{"compound": "α-cristobalite SiO2(101) slab bearing 4.9 single silanols (≡Si-OH) per square nanometer of surface", "system": "band of the torsion of OH bonded to Si (mixed with the bend of OH bonded to Hf; the lower in wavenumber of 2 such; one mode per cell) at the reacting site after the step Hf-O-H* + InMe3 → Hf-O-InMe2* + CH4 (earlier: HfCl4 binds at O-H and loses Cl as HCl, then H2O replaces the grafted group's Cl with OH, releasing HCl (three times)), 1.6 nm² cell", "method": "PBEsol", "remark": "not checked against measurements; noisy force constants; the product may have lower forms; rough, from few k-points", "absolute IR intensity A per cell (E ∥ surface, both directions summed) [km/mol]": 150}
{"compound": "β-Si3N4(0001) with 6.0 NH2/nm² and 6.0 NH/nm²", "system": "band of the rock of NH2 bonded to Si (one mode per cell) at the reacting site after the step N-H* + SiMe3Cl → N-SiMe2Cl* + CH4, 1.5 nm² cell", "method": "r²SCAN+rVV10", "remark": "not checked against measurements; the product may have lower forms", "infrared intensity per cell for polarization perpendicular to the surface [km/mol]": 10}
{"compound": "a-InGaZnO4 terminated by OH at an areal density of 6.9 nm⁻²", "system": "band of the scissor of SiH2 bonded to two O (one mode per cell) at the reacting site after the step O-SiH2(NHtBu)* + H2O → O-SiH2(OH)* + tBuNH2 (earlier: SiH2(NHtBu)2 binds at O-H and loses NHtBu as tBuNH2), 1.2 nm² cell", "method": "rev-vdW-DF2", "remark": "not checked against measurements; one small patch, and a learned potential made the glass; the product may have lower forms", "infrared intensity per cell for polarization perpendicular to the surface [km/mol]": 6.6}
{"compound": "H-terminated Si(100)-(2×1) (one H per dimer atom)", "system": "band of the Si-H stretch of SiH bonded to three Si (the higher in wavenumber of 2 such; 2 modes per cell) at the reacting site after the step Si-H* + Mo(NtBu)2(NMe2)2 → Si-Mo(NtBu)2(NMe2)* + HNMe2, 1.2 nm² cell", "method": "PBEsol", "remark": "not checked against measurements; the product may have lower forms", "infrared intensity per cell for polarization perpendicular to the surface [km/mol]": 12}